Task: estimate the PET-OMat-S (machine-learned potential) result for AuInSeTe [R3m].
Answer: elastic modulus C44 6.83 GPa, Poisson's ratio (Voigt–Reuss–Hill average) 0.388, longitudinal wave velocity of the polycrystalline aggregate 2.704 km/s, polycrystalline shear wave velocity 1.158 km/s and θD^el 122.6 K

Q: What does MACE-MPA-0 (machine-learned potential) give for rhombohedral Al₄PAsSb₂ [#160]?
A: The elastic modulus C44 is 25.89 GPa, the Poisson's ratio (Voigt–Reuss–Hill average) is 0.311, the empirically predicted hardness HV is 4.290 GPa, the longitudinal wave velocity of the polycrystalline aggregate is 5.278 km/s, the polycrystalline shear wave velocity is 2.764 km/s and the θD^el is 312.6 K.